substrate-free HfO₂ film with a thickness of 12 cation layers, cut parallel to the (011) plane of the polar Pca21 crystal, c as the polar axis, uptake of 3 H₂O per surface plus transfer of 1 H⁺ from the positive to the negative surface, cell area 37 Å²; one-shot HSE06 on r²SCAN+rVV10 orbitals and geometries (remark: not checked against measurements; the bare film is only metastable; some molecules are loosely bound and turn easily; sensitive to the arrangement of H); ionization energy shift with respect to the bare film (referenced to the bulk band edge, average of both faces): 0.14 eV